Ga1 Ni4 Sb1 Sn2 [I4/mmm]; DFT-r2SCAN; mass per unit volume 8.132 g/cm3; average nearest-neighbor distance ⟨d_NN⟩ 2.496 angstrom; a-axis lattice constant 5.120 angstrom; c-axis length 10.34 angstrom; mean bond length between the Ga site and its 6 nearest neighbours 2.502 angstrom
C2 In1 O1 Ti4 [P-6m2]; DFT-r2SCAN; mass per unit volume 5.789 g/cm3; average nearest-neighbor distance ⟨d_NN⟩ 2.234 angstrom; a-axis lattice constant 3.058 angstrom; c-axis length 12.27 angstrom; mean bond length between the In site and its 12 nearest neighbours 3.034 angstrom
Al1 As1 In5 P7 [R3m]; DFT-r2SCAN; mass per unit volume 4.324 g/cm3; average nearest-neighbor distance ⟨d_NN⟩ 2.481 angstrom; a-axis lattice constant 4.192 angstrom; c-axis length 67.60 angstrom; mean bond length between the As site and its 4 nearest neighbours 2.403 angstrom
Mo1 Ni4 [R-3m]; DFT-r2SCAN; mass per unit volume 9.347 g/cm3; average nearest-neighbor distance ⟨d_NN⟩ 2.482 angstrom; a-axis lattice constant 2.568 angstrom; c-axis length 30.87 angstrom; mean bond length between the Ni site and its 12 nearest neighbours 2.539 angstrom
Au3 Ba1 Cu2 [P6/mmm]; DFT-r2SCAN; mass per unit volume 11.85 g/cm3; average nearest-neighbor distance ⟨d_NN⟩ 2.763 angstrom; a-axis lattice constant 5.825 angstrom; c-axis length 4.079 angstrom; mean bond length between the Au site and its 8 nearest neighbours 2.778 angstrom
Mg2 Nb2 O8 Sr1 [R3m]; DFT-HSE06; mass per unit volume 4.141 g/cm3; average nearest-neighbor distance ⟨d_NN⟩ 1.897 angstrom; a-axis lattice constant 5.948 angstrom; c-axis length 17.67 angstrom; mean bond length between the Nb site and its 4 nearest neighbours 1.844 angstrom
Nb1 S12 Y6 [R-3]; DFT-r2SCAN; mass per unit volume 3.768 g/cm3; average nearest-neighbor distance ⟨d_NN⟩ 2.590 angstrom; a-axis lattice constant 11.73 angstrom; c-axis length 11.21 angstrom; average distance from the S site to the atoms in its nearest-neighbour shell 2.693 angstrom
F1 I1 Te1 Zr1 [Pm]; HSE06+D3; mass per unit volume 5.967 g/cm3; average nearest-neighbor distance ⟨d_NN⟩ 2.616 angstrom
Hg4 S3 Te3 Zn2 [P3m1]; DFT-PBEsol; mass per unit volume 7.062 g/cm3; average nearest-neighbor distance ⟨d_NN⟩ 2.503 angstrom; a-axis lattice constant 4.279 angstrom; mean bond length between the Hg site and its 4 nearest neighbours 2.661 angstrom
Ge1 Sb2 Sr1 Zn1 [Cmc21]; DFT-r2SCAN; mass per unit volume 5.598 g/cm3; average nearest-neighbor distance ⟨d_NN⟩ 2.855 angstrom; a-axis lattice constant 4.570 angstrom; cell parameter along the b axis 17.17 angstrom; c-axis length 7.092 angstrom; mean bond length between the Ge site and its 14 nearest neighbours 3.434 angstrom
PbSnZnSe3 [P3m1]; DFT-HSE06; mass per unit volume 5.292 g/cm3; average nearest-neighbor distance ⟨d_NN⟩ 2.664 angstrom; a-axis lattice constant 4.050 angstrom; c-axis length 13.88 angstrom; mean bond length between the Sn site and its 4 nearest neighbours 2.996 angstrom
ordered Sn0.25Ge0.75 [Imm2]; r2SCAN+rVV10; mass per unit volume 5.491 g/cm3; average nearest-neighbor distance ⟨d_NN⟩ 2.492 angstrom; a-axis lattice constant 4.141 angstrom; cell parameter along the b axis 13.69 angstrom; c-axis length 7.182 angstrom; mean bond length between the Sn site and its 4 nearest neighbours 2.626 angstrom